compound	space group	method	remark	enthalpy of mixing ΔH_mix from the Pm-3m end members Ni3RuSi8 and Co3RuSi8 [meV/atom]
Co2NiRuSi8	P4/mmm, #123	PBEsol	doubtful: it includes the strain energy of another functional's geometry	-6.982